Crystal  Space group  Case  Theory  Remark  Result
non-crystalline In-Ga oxide of metal composition In:Ga = 1:5  -  O vacancy holding one H (charge 0; as H on metal; the missing O was bonded to 3 Ga; nearest metals Ga at 1.8 Å, Ga at 1.8 Å, Ga at 2.4 Å, Ga at 3.4 Å and Ga at 3.5 Å)  LAK on r2SCAN geometries  not checked against measurements; a learned potential made the glass; this form is never the stable one in HSE06  standard deviation of the whole ESR pattern from In, Ga and H hyperfine splittings 175.1 mT; standard deviation of the whole ESR pattern from In, Ga and H hyperfine splittings (without the nucleus that adds most) 44.9 mT; participation ratio of the spin (as a share of a cell of about 180 atoms) 0.046
a-Al$_2$O$_3$ slab with 7.2 surface OH per nm²  -  reaction O-[C4H12NSi]* + MoOCl4 → O-MoOCl3* + [C4H12NSi]Cl at a full inhibitor layer of bis(dimethylamino)dimethylsilane (bound by SiMe2(NMe2)2 + H* → SiC4H12N* + C2H7N; 1.8 per nm²), less one molecule per cell,, 1.11 nm² cell, gas at 10 Pa  transition-state theory on rev-vdW-DF2//r2SCAN+rVV10  not checked against measurements; an unconfirmed saddle; one patch of a glass that a learned potential made; other bonds change too; the slab has a lower form; with estimated vibrations  log10 of the rate constant of the reaction from the adsorbed state in s⁻¹ (400 °C) 9.9
methylated amorphous SiO2 (a model of SiOCH), with 2.8 Si-CH3 and 1.4 OH per nm²  -  reaction O-H* + HfCl4 → O-HfCl3* + HCl at a full inhibitor layer of bis(dimethylamino)dimethylsilane (bound by SiMe2(NMe2)2 + H* → SiC4H12N* + C2H7N; 0.7 per nm²), 1.45 nm² cell, gas at 10 Pa  transition-state theory on HSE06-D3(BJ)//r2SCAN+rVV10  not checked against measurements; one patch of a glass that a learned potential made; the slab may have a lower form; with estimated vibrations  log10 of the net rate per site in s⁻¹, ignoring competing reactions (150 °C) -0.7; log10 of the net rate per site in s⁻¹, ignoring competing reactions (250 °C) -0.6; log10 of the net rate per site in s⁻¹, ignoring competing reactions (350 °C) -0.5
Cu (111), bare  -  bis(cyclopentadienyl)ruthenium adsorbed, 0.88 nm² cell  transition-state theory on optB88-vdW//r2SCAN+rVV10  not checked against measurements  Arrhenius activation energy of molecular desorption (250 °C) 0.58 eV; log10 of the rate constant of molecular desorption in s⁻¹ (150 °C) 8.9; log10 of the rate constant of molecular desorption in s⁻¹ (250 °C) 10.2; log10 of the rate constant of molecular desorption in s⁻¹ (350 °C) 11.1; log10 of the rate constant of molecular desorption in s⁻¹ (450 °C) 11.7
monoclinic hafnium dioxide  #14  tungsten dopant on a hafnium site (W$_\text{Hf}$), net spin 2 μB at charge -2 and 1 μB at charge -3, in a metastable form at charge -3  r2SCAN  one charge is never the lowest (negative U); the same atoms are lower as another defect; one charge would lose its carrier to a band; the host also self-traps holes; such energies were too low in their lab check  vertical emission energy if radiative (hole capture at charge -3) 3.57 eV
β-Si3N4  P63/m  Au on Si's site, charge +1, spin 1, about C1 symmetry, nucleus: Si with 4 N at 1.70 to 1.77 Å, 1.77 Å from the atom with the most spin  DD-PBE0 on HSE06 geometries  -  net spin on the atom (in its Voronoi cell) 0.002 electrons
YRu$_3$B$_2$  #191  r2SCAN structure  HSE06 + Boltzmann transport with a constant mean free path  the same calculation in r2SCAN missed its lab check  ordinary weak-field Hall coefficient at 295 K (negative if electron-like) (field along a) 0.976 ×10⁻¹⁰ m³/C; ordinary weak-field Hall coefficient at 295 K (negative if electron-like) (field along c) 2.02 ×10⁻¹⁰ m³/C; ordinary weak-field Hall coefficient at 295 K (negative if electron-like) (averaged over directions) 1.32 ×10⁻¹⁰ m³/C
bare NiAl(110)  -  surface Al atom (bonded to 6 Ni and 2 Al, and to O of the adsorbate; 0.4 Å above the adsorbate-free surface's top heavy atom) beside intact adsorbed SiMe3(OMe), coverage 1.08 per nm²  r2SCAN ΔSCF on r2SCAN+rVV10 geometries  its lab check passed, but had no case like this  core-level Al 2p3/2 binding-energy shift (relative to the substrate's own line) 0.45 eV; initial-state part of the Al 2p3/2 shift (relative to the substrate's own line) 0.63 eV; final-state (screening) part of the Al 2p3/2 shift (relative to the substrate's own line) -0.18 eV